| compound | space group | system | method | remark | result |
|---|---|---|---|---|---|
| TiN(111), with a full layer of NH in the places of the next N | - | Ga atom (in C2H6Ga; bonded to 2 C, and to 2 N of the surface) of the adsorbed product of the step N-H* + GaMe3 → N-GaMe2* + CH4, coverage 1.08 per nm² | r2SCAN ΔSCF on r2SCAN+rVV10 geometries | its lab check passed, but had no case like this; an idealized termination; its calibration, in a metal, may not carry over; the product may have lower forms; the hole is probably overscreened in this small cell | Ga 2p3/2 core-level binding energy relative to EF (calibrated against one experimental peak) 1117.13 eV |
| the aqueous cleavage of the In-N bond of In(OH)2(H2O)-NHIn(OH)2(H2O) (a cluster model of InN) by HF with H3O⁺ | - | 3 further explicit waters, etchant at 1 mol/L, its parts already together, a path on which the metal first binds the new group | LC-ωPBE-D3(BJ)/SMD//B3LYP-D4 | this method missed its lab check; includes the metal's uptake of water; the metal may hold too few waters; forms with a further bridge, which can be much lower, were left out | Gibbs free energy change from the separated reactants to the product complex at 25 °C -145.4 kJ/mol |
| Mn-substituted InAs (F-43m, 3.12% Mn occupancy on the In site, 5.6×10²⁰ cm⁻³) | - | neutral dopants in a periodic supercell, lattice constants fixed at the undoped r2SCAN+rVV10 values, without SOC | LAK on r2SCAN geometries | not checked against measurements | distance of the Fermi level below the top of the valence band when as many holes are added to the undoped host's rigid bands 0.176 eV; rigid-band DOS at EF of the host at the same p-type carrier concentration 4.9e+21 per eV per cm³ |
| carborundum | No. 186 | chromium on the silicon sublattice at the Si core of a basal 30° Shockley partial, 4H polytype, Burgers vector 1/3⟨1-100⟩, line along ⟨11-20⟩, glide plane (0001), core structure: glide set, with its core atoms paired along the line, one defect per 12.3 Å of line | DFT-r2SCAN | not checked against measurements | 0/-1 charge-state transition energy at the dislocation core, referenced to the bulk valence band edge 1.76 eV; (0/-1) transition level above the bulk valence band maximum for the defect in bulk material 2.19 eV |
| LaF3 (0001) surface | - | ligand transfer F* + TiCl4 → Cl* + TiFCl3, which hands Cl to a top La atom (originally bonded to 9 F; already with 2 Cl in place of as many F), 1.33 nm² surface cell | ωB97M-V//r2SCAN+rVV10 | r2SCAN+rVV10 missed its lab check on barriers; a higher saddle may lie on the way; other bonds change too | Ea from the adsorbed state 0.26 eV; energy of the TS referenced to the separated reactants -1.04 eV; Ea,rev (from the adsorbed products) 0.71 eV; highest overall barrier between any state and a later state, with the desorption step counted 1.40 eV |
| Si(100)-(2×1), with one H on each dimer atom | - | etch step Cl(g) → Cl (on its neighbour Si), with the surface's Si-Si parted (the first reaction of Cl• near the Si-Si back bond of (*Si)2(*SiH)SiCl), 1.18 nm² cell | HSE06-D3(BJ)//r2SCAN+rVV10 | not checked against measurements; the path was followed in a higher electronic state; without the halogen atom's spin-orbit coupling | E(product) − E(separated reactants) -1.74 eV |
| rutile tin(IV) oxide | - | calcium on the tin site, most stable geometry for each charge state | DD-r2SCAN | the supercell may bias an open shell's anisotropy; not checked against measurements | dE_f/dε for biaxial strain in the (001) plane, tension positive, q = 0 -222 meV/%; ∂E_form/∂ε for [100] uniaxial loading with free lateral relaxation, tensile strain positive, charge 0 -44 meV/% |
| amorphous In-Ga-Zn oxide (In:Ga:Zn = 1:3:2) | - | nearest metal to an H on metal at an O vacancy holding one H (charge -1; with two electrons trapped on metals) | HSE06 ΔSCF on r2SCAN geometries | not checked against measurements; a learned potential made the glass; some sites may ionize in a larger cell; some sites aren't minima in HSE06; some sites include a lasting rearrangement of the glass; most sites are probably less stable than at charge +1 | 1σ of the Zn 2p CLS (N = 9 sites with Zn as that atom) 0.26 eV |
| α-cristobalite SiO2(101) surface with 4.9 single silanol groups per nm² | - | band of the O-H stretch of hydrogen-bonded OH bonded to Si (the lower in wavenumber of 2 such; one mode per cell) at the reacting site after the step Hf-O-H* + AlMe3 → Hf-O-AlMe2* + CH4 (earlier: HfCl4 binds at O-H and loses Cl as HCl, then H2O replaces the grafted group's Cl with OH, releasing HCl (three times)), cell area 1.6 nm² | DFT-PBEsol | such values missed their lab check in r2SCAN+rVV10; the product may have lower forms | harmonic frequency ω 2463 cm-1 |
| O diffusion along the coincidence interface of Ru(0001) with Ta-terminated WC-type TaN(0001) | - | domain-matched at 16:13 surface unit cells, 13.9° twist, TaN carrying strains of 2.2% and 2.2% | DFT-r2SCAN | this method missed its lab check; an idealized interface | diffusion activation energy along [2-1-10], including any defect formation 2.16 eV; diffusion activation energy along [01-10], including any defect formation 2.16 eV; activation energy in the easiest direction minus the bulk value 1.03 eV; minimum Qgb plus segregation energy, relative to lattice diffusion -2.87 eV |
| bare Ta(110) | - | C atom (in C5H12AlO; bonded to H, O and 2 C) of reacted AlMe2(OiPr) (split into C5H12AlO (on Ta) and H (on Ta)), coverage 0.81 per nm² | r2SCAN ΔSCF on r2SCAN+rVV10 geometries | its lab check passed, but had no case like this; other products may be lower | C 1s core-level binding energy relative to EF (calibrated against one experimental peak) 286.72 eV |
| a-Si:H with 10 at.% H (H12Si108 model) | - | reaction Si-Si + HCl → Si-Cl + H-Si of one molecule with one Si-Si bond, one scissile bond of 2.33 Å, chosen for a low-energy TS, Si under attack linked to 4 Si, leaving-group Si linked to 4 Si at 89°, 111° and 134° to the scissile bond | transition-state theory on r2SCAN+rVV10 | not checked against measurements; a learned potential made the glass; other bonds change too; no tunnelling or back reaction | decadic logarithm of the kinetic prefactor in s⁻¹ with the zero-point vibrational term at 25 °C 13.4; log10 of the reaction rate constant k in s⁻¹ at 400 °C, starting from the molecular precursor state beside the bond 8.2; decadic logarithm of the kinetic prefactor in s⁻¹ with the zero-point vibrational term at 400 °C 12.7; log10 of the reaction rate constant k in s⁻¹ at 900 °C, starting from the molecular precursor state beside the bond 9.9; decadic logarithm of the kinetic prefactor in s⁻¹ with the zero-point vibrational term at 900 °C 12.5 |
| aminated (001)-oriented monoclinic HfO2 with surface densities of 3.8 nm⁻² for bridging NH2 and 3.8 nm⁻² for bridging OH | - | Cl atom (bonded to Cl, and to N and Hf of the surface) of intact adsorbed Cl2, adsorbed at an areal density of 0.95/nm² | r2SCAN ΔSCF on r2SCAN+rVV10 geometries | not checked against measurements; the surface is metastable, as it has a lower form; at best metastable, as a reacted form is lower; a bond of the surface opens | initial-state contribution to the Cl 2p3/2 core-level shift relative to Cl bonded to Cl in gas-phase Cl2 -1.23 eV |
| amorphous Ga-Zn-O with Ga:Zn = 5:1 | - | O atom (bonded to 3 Ga and 1 Zn; 3.99 Å from the defect) at an O vacancy holding two H (charge +2; as one H on metal and a hydroxyl; the missing O was bonded to 2 Ga and 1 Zn; nearest metals Ga at 1.8 Å, Ga at 2.1 Å, Zn at 2.5 Å, Ga at 2.9 Å and Ga at 3.1 Å) | HSE06 on r2SCAN geometries | such values missed their lab check; a learned potential made the glass | nuclear quadrupole coupling constant C_Q of ¹⁷O -2.60 MHz |
| single S atom inserted into amorphous Ta2N | - | one supercell, lowest-energy site, neighbors Ta 2.57, Ta 2.57, Ta 2.58, Ta 2.62, Ta 2.66, Ta 2.66 Å, no zero-point energy | PBEsol on rescaled r2SCAN geometries | not checked against measurements; a most stable site has a host atom moved to another place, and a lower one may have been missed; a learned potential made the glass | dissolution energy per atom from gaseous triplet S2 at the most stable site -2.94 eV |
| ordered AlSb0.75As0.25 | No. 215 | iridium on the aluminum site, chemically ordered alloy | DD-RSH-CAM | a lower state may be missing | highest thermodynamically stable charge state 1 e |